## ScRe₂O₆ (#14)
GGA-PBE results
net spin moment: 0.00 μB per atom

## Rb₃K₂I₅ (#12)
r2SCAN+rVV10 results
net spin moment: 0.00 μB per atom

## BaF2 (P4/nmm)
r2SCAN0 results
net spin moment: 0.00 μB per atom

## CsBa₂Br₅ (#14)
HSEsol results
net spin moment: 0.00 μB per atom